HSE06@PBE predicts that MgLu₂O₄ (space group I4/mmm) has a theoretical band gap of 4.92 eV.
SevenNet-l3i5 (machine-learned potential) predicts that NaTl-type LiIn has a minimum optical phonon frequency ω_min at the Γ point (imaginary modes negative) of 101.4 1/cm.
In experiments on TaSe2 (1T, P-3m1) at ambient pressure, the density is 8.569 g/cm³. PBE+D3(BJ) predicts that 1T-TaSe2 (space group P-3m1) (at 2 GPa) has a ρ_calc of 9.293 g/cc, an average nearest-neighbor distance of 2.585 Å and a mean Ta-site bond distance (CN = 6) of 2.585 Å.
LDA predicts that In₃Ga₂P₃As₂ (space group Imm2) ((010) in-plane biaxial strain of -0.75%) has a largest As–ligand distance in the first coordination shell of 2.572 Å and a relative change in the (010) interplanar spacing of 0.518 %.
PBEsol predicts that Cd₃Zn₃S₅Se (space group P3m1) (remark: doubtful) has a one-third of the trace of the high-frequency dielectric tensor of 6.489 and a polarization-averaged long-wavelength refractive index of 2.547.
PBEsol predicts that MgCdAl₄O₈ (space group F-43m) has an atomic volume of 10.1 Å^3/atom.
B3LYP gives Ge₂ZrSnO₆ (space group R3m) ((10-10) in-plane biaxial strain of +2%) a theoretical Eg^dir of 4.375 eV.
PBEsol predicts that ScBa₂NbO₆ (space group P4/mmm) (lattice fixed to that of ScPb₂NbO₆) (remark: without LO-TO splitting) has a highest optical phonon frequency at Γ of 769 1/cm.
PBE0 gives MgZnO2 (space group Cm) (remark: doubtful: it includes the strain energy of another functional's geometry) a relative energy vs. P3m1 ordering of -0.581 meV atom⁻¹.
MACE-MPA-0 (machine-learned potential) gives Ca₂BiNbO₆ (space group Pmm2) an atomic volume of 17.3 Å^3/atom.
PBEsol predicts that K₂HgF₄ (space group I4/mmm) has a theoretical Eg^dir of 3.337 eV.
PET-MAD-S 1.6+D3(BJ) (machine-learned potential) gives RbCs₄I₃Br₂ (space group P4/mmm) a formation energy per atom of -2.07 eV atom⁻¹.
As measured, CuI (γ, zincblende, F-43m) has a band gap of 3.12 eV (0 K, direct). MS2 gives wurtzite copper(I) iodide a theoretical Eg^dir of 1.468 eV.
r²SCAN predicts that Zr₂Ti₂NbN₅ (space group Immm) ((100) in-plane biaxial strain of +3%) has a largest Zr–ligand distance in the first coordination shell of 2.315 Å and a relative change in the (100) interplanar spacing of -1.937 %.
PBE+D3(BJ) predicts that Y₂S₂Se (space group P-3m1) has a formation energy per atom of -1.65 eV atom⁻¹.
MS2 predicts that HfZr₂SiO₈ (space group C2/m) (uniaxial [100] strain of -3%) has an electron effective mass m* of 0.68 m_0.
SevenNet-l3i5+D3(BJ) (machine-learned potential) predicts that Ga₆Al₂TeSe₇ (space group P3m1) ((10-10) in-plane biaxial strain of +1%) has a strain energy Es of 0.768 meV atom⁻¹ and a direction-averaged in-plane stress σip (positive for tension) of 0.470 GPa.
PBEsol gives ordered CdS₀.₅Se₀.₅ (space group R3m) ((0001) in-plane biaxial strain of +2%) a lattice constant a of 4.285 Å, a c of 20.26 Å, a ρ_calc of 5.196 g/cc, an average nearest-neighbor distance of 2.563 Å, a shortest center-to-vertex distance in the S coordination polyhedron of 2.526 Å and a largest S–ligand distance in the first coordination shell of 2.573 Å.
PBEsol gives Zn₂InGaO₅ (space group P6₃/mmc) an atomic volume of 11.8 Å^3/atom.
PET-MAD-S 1.6 (machine-learned potential) gives HgZn₂S₂Se (space group Imm2) a formation energy per atom of -0.71 eV atom⁻¹.
PBE+D3(BJ) predicts that AlB₃P₄ (space group Imm2) has an electron effective mass m* of 0.19 m_0.
LDA predicts that SrCaSn2O6 (space group P4/mmm) (remark: doubtful) has a harmonic mean of the directional hole effective masses of 1.008 m_0.
PBE gives FeNiB2 (space group Amm2) (-1.5% biaxial strain in the (001) plane) a net magnetization of 0.33 Bohr magnetons per atom.
rev-vdW-DF2 gives LiAc₄HgGe₂ (space group R-3m) (uniaxial [0001] strain of +3%) a density of states within about 0.2 eV of the Fermi energy of 0.993 states/eV per atom.